H interstitial in an amorphous In-Sn mixed oxide (In:Sn = 1:1 by moles of metal), E$_{F}$ at the CBM, referenced to ½H$_{2}$ by HISS (remark: a learned potential made the glass; not checked against measurements) → std. dev. of formation energy over sites, q = +1 0.27 eV, site-to-site standard deviation of the defect formation energy (q = -1, hydride only for q = -1) 0.28 eV
Cu(dmap)2 adsorbed on Al-terminated θ-CuAl2(001) precovered with 5.5 C2H5 per nm², 1.83 nm² cell, dmap: 1-dimethylamino-2-propoxide by optB88-vdW//rev-vdW-DF2 (remark: the same calculation in rev-vdW-DF2 missed its lab check on clean surfaces; the surface itself rearranges; the layer rearranges into a higher form than its reference, and a lower one may exist; an adsorbed state may be short-lived; it may split as it lands; a bond is so stretched that an adsorbate may be little more than its pieces; the clean surface was searched harder than the layer) → change in E$_{ads}$ with respect to the pristine surface (positive = less strongly bound) 3.77 eV
balanced reaction RhF$_{6}$(g) + 3 Zn(C$_{2}$H$_{5}$)$_{2}$(g) ⟶ Rh(s) + 3 C$_{2}$H$_{6}$(g) + 3 C$_{2}$H$_{4}$(g) + 3 ZnF$_{2}$(g) by ωB97M(2) with measured sublimation enthalpies (remark: the same calculation in ωB97M-V missed its lab check) → reaction enthalpy ΔH at T = 298 K -10.76 eV
gaseous HfMe, name: methylhafnium by binary-encounter-Bethe (BEB) theory on G0W0 levels//ωB97X-D3(BJ) (remark: not checked against measurements) → k$_{ion}$ (Maxwellian electrons, k$_{BT}$ = 2 eV) 2.6e-15 m³/s, k$_{ion}$ (Maxwellian electrons, k$_{BT}$ = 3 eV) 1.1e-14 m³/s, k$_{ion}$ (Maxwellian electrons, k$_{BT}$ = 5 eV) 3.8e-14 m³/s, k$_{ion}$ (Maxwellian electrons, k$_{BT}$ = 10 eV) 1.2e-13 m³/s
reaction CoCp2* → Co(cyclo[CCHCHCHCH])(Cp)* + H* on Co/Si-terminated CoSi(100) precovered with 2.6 N(CH3)2 per nm², simulation cell of 1.56 nm² in the surface plane by RPBE//rev-vdW-DF2 → ΔE$_{a}$,app (covered − clean), with gas-phase reference states 1.04 eV
CpRu(CO)2Et* → CpRu(CO)2(CHCH3)* + H* on Ru(0001) with 5.0 C$_{2}$H$_{5}$ per nm² preadsorbed, simulation cell of 1.59 nm² in the surface plane by r²SCAN+rVV10//rev-vdW-DF2 (remark: the same calculation in rev-vdW-DF2 missed its lab check on clean surfaces' barriers; the layer rearranges into a higher form than its reference, and a lower one may exist; the search may have missed a lower arrangement of the layer; any barrier to entering the layer is left out) → transition-state energy relative to the gas-phase reactant -1.05 eV
solid Fe(C9H14P)(C5H5) (C9H14P has SMILES CC(C)(C)[PH+]=C1C=CC=C1), P212121 molecular crystal, primitive cell of 4 formula units by rev-vdW-DF2 (remark: this method missed its lab check on differences between like compounds) → change in zero-point vibrational energy (ZPVE) upon sublimation -3.2 kJ mol⁻¹
anatase TiO$_{2}$ (I41/amd) with H/(H+O) = 0.781% (4.6×10²⁰ cm⁻³), neutral dopants arranged periodically, fixed undoped r2SCAN cell, without spin-orbit interaction by LAK on r²SCAN geometries (remark: not checked against measurements) → Fermi level relative to the conduction band minimum of the undoped host at the same electron concentration with a jellium background 0.206 eV
bare MgO(100) slab, etch step CF3I(g) → CF3 (on 2 Mg and 1 O) + I (on 2 Mg), with the surface's Mg-O parted (CF3I breaking its C-I bond), periodic slab with a lateral area of 1.41 nm² by transition-state theory on r²SCAN+rVV10 (remark: not checked against measurements; a lower path may exist) → common logarithm of the rate in s⁻¹ per empty site for crossing the barrier from the gas at 1 Torr and 25 °C -27.6, common logarithm of the rate in s⁻¹ per empty site for crossing the barrier from the gas at 1 Torr and 250 °C -15.2, common logarithm of the rate in s⁻¹ per empty site for crossing the barrier from the gas at 1 Torr and 600 °C -8.4, log10 of the rate constant in s⁻¹ for passage from the adsorbed state through the TS at 25 °C -22.8, log10 of the rate constant in s⁻¹ for passage from the adsorbed state through the TS at 250 °C -7.6, log10 of the rate constant in s⁻¹ for passage from the adsorbed state through the TS at 600 °C 0.5
Si(001) surface covered with Si$_{4}$O$_{5}$N$_{2}$, Si dangling bond (backed by three Si, a centre of the Pb family) with added O near the interface, d$_{int}$ = 0.9 Å (in Si, from interface #1) by TASK (remark: one site in one model; one charge is only metastable; a lower structure may be missing; the passivant also bonds to other atoms; its rebonding leaves an atom further out short of a bond; the same calculation in HSE06 missed its lab check) → E$_{t}$ − E$_{v}$ (+1/0), Si -0.11 eV
elementary step N$_{2}$H$_{4}$* → NH$_{2}$NH* + H* on (CH$_{3}$)$_{3}$CN-covered Mo(110) with 2.9 preadsorbed (CH$_{3}$)$_{3}$CN per nm², simulation cell of 1.75 nm² in the surface plane by rev-vdW-DF2 (remark: this method missed its lab check on clean surfaces' barriers; any barrier to entering the layer is left out) → transition-state energy relative to the gas-phase reactant -0.63 eV
non-crystalline Hf$_{2}$Si$_{2}$O$_{5}$N$_{2}$, one triplet O2 molecule, site of lowest insertion energy in one supercell, nearest atom of the unperturbed glass 2.44 Å from its center, tightest contact O–O 2.64 Å by r²SCAN on r²SCAN+rVV10 geometries (remark: not checked against measurements; a learned potential made the glass; the search can miss sites where the gas takes an electron or reacts) → gas insertion energy E$_{ins}$ (w.r.t. the free gas, negative for binding) 0.33 eV
cubic aluminum antimonide, substitutional titanium impurity at the aluminum site, charge state -1, 2 unpaired electrons by r2SCAN meta-GGA → interatomic separation r(Ti-Sb) for the 4 Sb atoms closest to Ti 2.75 angstrom, force constant k of the Ti–Sb stretch (4 nearest Sb atoms) 5.3 eV/Å²
SiMe3(OMe) adsorbed on bare monoclinic ZrO2(-111), coverage 0.75 per nm², intact by r²SCAN+rVV10 (remark: at best metastable, as a reacted form is lower in r2SCAN+rVV10) → net atoms-in-molecules (Bader) charge on the adsorbate 0.03 e, adsorption-induced change in vacuum level, ΔE$_{vac}$ -0.86 eV
interstitial O near the interface of amorphous SiO2 on monolayer MoS2, 0.2 Å into the monolayer MoS2 from interface 1, bonded to 1 S at charge 0, bonded to 1 S at charge -2 by r²SCAN+rVV10 (remark: one site in one model; one charge is only metastable; a charge may be bound only by the small cell; the same calculation in HSE06 missed its lab check) → trap level E$_{t}$(0/-1) measured from E$_{V}$ of the MoS$_{2}$ monolayer 1.93 eV
cluster of 2 Mg atoms on α-cristobalite SiO$_{2}$(101) with 4.9 surface F per nm², putative global minimum, unreacted with the surface by HSE06+D3(BJ)//r²SCAN+rVV10 (remark: the same calculation in r2SCAN+rVV10 missed its lab check) → energy gain per atom on clustering of isolated adatoms (positive if clustering is favorable) 0.06 eV, energy to remove one atom from the cluster as an isolated adatom 0.12 eV, cluster binding energy per atom with respect to atoms in vacuum (> 0 if bound) 0.33 eV
bimolecular gas-phase abstraction step SiCl$_{3}$ + Ti(CH$_{3}$)Cl$_{3}$ → SiCl$_{4}$ + Ti(CH$_{3}$)Cl$_{2}$ by r²SCAN-D4//ωB97X-D3(BJ) (remark: the same calculation in ωB97M-V missed its lab check on transition metals' reaction enthalpies) → ΔH$_{r}$(T = 298 K) -9.6 kJ mol⁻¹
4H-silicon carbide, complex formed by a substitutional titanium impurity at the silicon site and nitrogen at an interstitial site, 4H polytype, charge 0, spin 1/2, on the quasi-cubic site of Si, about Cs symmetry, nucleus: Si with 4 C at 1.85 to 1.89 Å, 2.65 Å from the atom with the most spin, mean of 2 alike by DD-PBE0 on HSE06 geometries → spin-up minus spin-down electron count in the atom's Voronoi cell 0.062 electrons
shorted Hf$_{0.5}$Zr$_{0.5}$O$_{2}$ FeCAP (Pca21 phase, (001) orientation) with RuAl(110) on both sides, film 8 cation planes thick, ordered alloy, RuAl (CsCl type) coherently strained to the film, abrupt single-domain model, polarization relative to cubic fluorite, top interface with 1/2 F added per outermost cation, polarized away from the top interface by PBEsol with a finer k-mesh on r²SCAN+rVV10 geometries (remark: not checked against measurements; includes any change in the interface's reconstruction) → energy change from the stoichiometric interface (relative to F2 at 0 K, uncorrected) -3.39 eV per F added
BN (F-43m), interstitial H, charge 0, C3v symmetry by r2SCAN meta-GGA → d(H–N) at the defect (96-atom host supercell, 1 k-point) 1.053 angstrom, d(H···N) to the closest acceptor faced by the defect H (96-site supercell, 1 k-point) 2.062 angstrom, total spin magnetic moment 1 μ_B
AlN (P63mc) at a doping level of 3.0×10²¹ cm⁻³ (6.25% substitution of Al by Ge), neutral dopants arranged periodically, fixed undoped r2SCAN cell, without spin-orbit interaction by HSE06 on r²SCAN geometries (remark: not checked against measurements; its carriers are neither clearly free nor bound; the conduction band edge is ill-defined) → minority-spin energy shift of the lowest split CBM component (doped minus undoped) -0.937 eV, spectral weight (SW) of the lowest-energy minority-spin level arising from CBM splitting 44 %, shift of the second-lowest minority-spin CBM-derived level upon doping 0.308 eV, spectral weight of the 2nd-lowest sublevel of the split CB edge for minority spin 51 %
aqueous cleavage of the B-O bond of BF2-OSi(OH)3 (a cluster model of borosilicate glass) by HO2⁻ (keeping its O-O bond), 1 M etchant, 3 more waters treated explicitly, associative channel by LC-ωPBE-D3(BJ)/SMD//B3LYP-D4 (remark: this method missed its lab check; rough, as its top isn't a saddle) → ΔG‡ at 25 °C (maximum rise in G from the reactants or any prior minimum) 115.9 kJ mol⁻¹, decadic logarithm of the Eyring–Polanyi rate per bond in s⁻¹ at 25 °C with etchant at 1 mol dm⁻³ -7.5
Ga-Zn-O in the amorphous phase (Ga:Zn at. ratio 2:1), Ga atom (with a share of the trapped electrons; neighbours O at 1.88, 1.94, 2.11 and 2.24 Å; nearest metal Ga at 2.46 Å; 1.87 Å from the defect) at an O vacancy (charge 0; the missing O was bonded to 3 Ga; nearest metals Ga at 1.5 Å, Ga at 1.9 Å, Ga at 2.2 Å, Ga at 3.1 Å and Zn at 3.4 Å) by r2SCAN meta-GGA (remark: not checked against measurements; a learned potential made the glass; includes a lasting rearrangement of the glass; with the core hole its sign may differ) → Ga 1s BE shift (initial state only) vs. mean Ga BE of the defect-free film 0.03 eV, Ga 1s binding energy shift in the initial-state approximation, relative to the same atom without the defect -0.13 eV
Cu interstitial in a-La$_{2}$Si$_{2}$O$_{7}$, q = +1, mean over supercells by PBEsol on r²SCAN geometries (remark: not checked against measurements; a learned potential made the glass) → diffusion barrier for 10 Å of travel starting at the global-minimum site 1.24 eV
ordered In$_{0.25}$Al$_{0.75}$P (P$\bar{4}$3m), ruthenium at an interstitial site, atomically ordered alloy by r²SCAN with HSE06 band edges (remark: a lower state may be missing) → no-phonon line energy for hole trapping by the defect in charge state 0 1.28 eV, reorganisation energy λ for hole capture by a centre of charge 0 0.22 eV, avg. phonon energy (h⁺ capture at q = 0) 33 meV, lower bound on the electron–phonon coupling strength (Huang–Rhys S) for hole capture at defect charge 0 6.5, classical hole capture barrier (q = 0) 1.32 eV, emission FWHM at 300 K for hole capture in charge state 0 0.27 eV
dissociation of adsorbed Si$_{3}$H$_{8}$ into adsorbed SiH$_{3}$SiHSiH$_{3}$ and H on PF$_{3}$-precovered Ni/Si-terminated NiSi(111) (2.6 PF$_{3}$/nm²), simulation cell of 1.16 nm² in the surface plane by harmonic transition-state theory on RPBE//rev-vdW-DF2 (remark: an adsorbed state may be short-lived; the reactant is unbound in this method, so this means little) → base-10 logarithm of the forward reaction rate constant in s⁻¹ at 200 °C 7.1, base-10 logarithm of the forward reaction rate constant in s⁻¹ at 300 °C 8.0, base-10 logarithm of the forward reaction rate constant in s⁻¹ at 400 °C 8.8
amorphous In-Ga oxide (In:Ga = 1:5), Ga atom (neighbours O at 1.88, 1.92, 1.93 and 1.94 Å; H at 1.69 Å; nearest metal Ga at 2.80 Å; 1.69 Å from the defect) at an O vacancy holding one H (charge +1; as H on metal; the missing O was bonded to 4 Ga; nearest metals Ga at 1.9 Å, Ga at 2.1 Å, Ga at 2.5 Å, Ga at 2.7 Å and Ga at 3.0 Å) by LAK on r²SCAN geometries (remark: such values missed their lab check; a learned potential made the glass; the structure isn't a minimum in HSE06; includes a lasting rearrangement of the glass) → quadrupole interaction constant C_Q of the ⁷¹Ga nucleus 19.9 MHz, η$_{Q}$ 0.24
amorphous InGaZnO$_{4}$ generated with a cooling rate of 3 K/ps, O atom (bonded to 2 In and 2 Ga; 2.99 Å from the defect) at interstitial H (charge -1; as H on metal; nearest metals In at 1.8 Å, Zn at 2.5 Å, Ga at 2.9 Å, In at 3.1 Å and Ga at 3.1 Å) by LAK on r²SCAN geometries (remark: such values missed their lab check; a learned potential made the glass; usually not the lowest form at this charge; includes a lasting rearrangement of the glass) → ¹⁷O quadrupolar coupling constant C_Q 3.25 MHz
ferroelectric t-PbZr$_{0.5}$Ti$_{0.5}$O$_{3}$(001) (P4mm) between (001)-oriented rhodium plates with no voltage across them, 17 cation monolayers, PbO-terminated, ordered alloy, fcc Rh electrodes pseudomorphically strained to the film, single domain by RPBE on r²SCAN+rVV10 geometries (remark: not checked against measurements; the electrode is strained by up to 6.0%; an interface reacted) → out-of-plane electric field E$_{z}$ inside the film (negative if antiparallel to P) 0.0 MV/cm
alpha-aluminum oxide, complex formed by a substitutional carbon impurity at the oxygen site and copper at an interstitial site, charge +1, spin 1, about C1 symmetry, nucleus: C with 1 Cu at 1.89 Å and 4 Al at 1.97 to 2.11 Å, part of the defect and with the most spin by PBEsol on HSE06 geometries → isotropic ¹³C hyperfine coupling constant 23.1 MHz, axial component b of the carbon-13 hyperfine tensor (A∥ = a + 2b) 21.8 MHz, spin-up minus spin-down electron count in the atom's Voronoi cell 0.888 electrons
tetragonal germania, complex formed by a substitutional sulfur impurity at the oxygen site and an oxygen-site vacancy, at the global minimum of its migration energy profile by r2SCAN meta-GGA (remark: a rival form or path lies close; not checked against measurements) → P$_{min}$ (q = +2, E$_{F}$ at VBM), lowest principal value of the elastic dipole tensor P$_{ij}$ (P > 0 for expansion) 17.8 eV, elastic dipole tensor, middle principal component, q = +2, E$_{F}$ at VBM, positive if the defect expands the lattice 22.7 eV, highest principal component of the elastic dipole tensor, P$_{max}$ (charge state +2, Fermi level at the valence band maximum, positive for expansion of the host) 30.5 eV
second saddle point on the aqueous HF pathway for scission of the Si-C bond of Si(OH)$_{3}$-CH$_{3}$, a model cluster for a low-k organosilicate, 2 further explicit waters, etchant at 1 mol/L, associative path; at this point: Si-C breaks and H transfer by ωB97M-V/SMD//B3LYP-D4 → WBI of the Si–C bond to the leaving group 0.42, central Si atomic charge (IAO) 1.88 e, IAO-derived partial atomic charge on the C being displaced -0.93 e